Mg$_2$SnSiN$_4$ (Pc) / WC / theoretical bandgap: 2.29 eV
alpha-TeO2 (P41212), (001) surface, 9.3 Å film / HSE / theoretical bandgap: 3.65 eV [experimental value: bulk TeO2 (α, P41212): optical gap 3.75 eV]
CaMgO$_4$ (P2$_1$/c) / GGA-PBEsol / V/N: 11.0 A^3/atom
Fe$_7$Co$_5$Ni$_2$ (Cmmm) / optB88-vdW / magnetic moment: 2.07 μ_B/atom
Ga2Al2GeO8 (C2/m) / GGA-PBEsol / unit-cell edge length a: 11.93 Å / cell parameter along the b axis: 2.955 Å / c-axis lattice parameter: 9.296 Å
scheelite-type zirconium orthosilicate (001), 10.5 Å thick / GGA-PBE / conduction band minimum below the vacuum level: 3.47 eV
In5GaP6 (P31m), (10-10) surface, 18.7 Å film / GGA-PBE / mean nearest-neighbour (NN) spacing: 2.491 Å / separation of the film's two opposite outermost atomic planes: 17.17 Å / shortest interatomic distance d$_{min}$: 2.388 Å
BiSbTe$_3$ (R3m), isolated sheet, 1L / PBE+D3 (remark: doubtful) / conduction band minimum below the vacuum level: 4.35 eV
hcp Gd (P63/mmc), (0001) surface, 5.8 Å film / MACE-MPA-0 (machine-learned potential) / specific surface energy: 0.81 J/m^2
GeSiO$_4$ (100) (P$\bar{4}$2$_1$m), 6.5 Å thick / vdW-DF-C09 / conduction band minimum below the vacuum level: 5.62 eV
HfTi3O8 (Amm2) / HSE / theoretical bandgap: 4.47 eV
TaC (tantalum monocarbide) (P6$_3$mc), neutral Ta-site vacancy (site 2 of 2), supercell of 32 atoms, under tantalum-rich conditions / GGA-PBEsol / E$_f$: 4.34 eV
Ge$_3$Si$_3$N$_8$ (P$\bar{6}$), neutral Si on the Ge site, 28-atom supercell, referenced to the pure elements / GGA-PBE (remark: doubtful: it includes the strain energy of another functional's geometry) / E$_f$: -2.59 eV
TiWS$_4$ (Cm) / r2SCAN+D3(BJ) / V/N: 18.4 A^3/atom
In$_2$Ga$_2$Se$_3$Te (P3m1), Bi at the Te position, on 1 of 4 sublattice sites / HSE / theoretical electronic gap between occupied and empty levels: 0.000 eV
SnP$_2$S$_6$ (R3), isolated sheet, 1L / HSE06@PBE / conduction band minimum below the vacuum level: 4.61 eV
D022 zirconium trialuminide (I4/mmm), neutral Zr-site vacancy, supercell of 36 atoms, under aluminum-rich conditions / MACE-MPA-0 (machine-learned potential) / E$_f$: 1.12 eV
ZrTiSi$_4$ (110) (F222), 4.3 Å thick / r²SCAN / vacuum work function: 3.53 eV
TaMoN (P4/nmm) / GGA-PBE / mean density of states in a window of roughly ±0.2 eV centred on E$_F$: 0.269 states/eV per atom
Ti2CSi (Pmm2), neutral Ti vacancy (12-fold site), under +0.8% of biaxial strain in the (001) plane (on the ordered crystal's own axes), 32-atom cell, from the pure elements / LDA (remark: doubtful: it includes the strain energy of another functional's geometry) / E$_f$: 2.75 eV
Ag (elemental silver), (110)-oriented surface, 8.5 Å thick / GGA-PBE (remark: doubtful) / mean density of states in a window of roughly ±0.2 eV centred on E$_F$: 0.321 states/eV per atom
Mo$_2$V$_2$Se$_3$Te$_5$ (Pm), isolated sheet, number of layers: 2 / PBE+D3(BJ) (remark: doubtful) / vacuum work function: 4.69 eV
Ti6GaAl5 (C2/m), (001) surface, 5.9 Å film / GGA-PBEsol / mean nearest-neighbour (NN) spacing: 2.766 Å / separation of the film's two opposite outermost atomic planes: 3.951 Å / shortest interatomic distance d$_{min}$: 2.750 Å
FeCoTe2 (Imm2), (100) surface, 5.9 Å film / GGA-PBEsol / magnetic moment: 0.44 μ_B/atom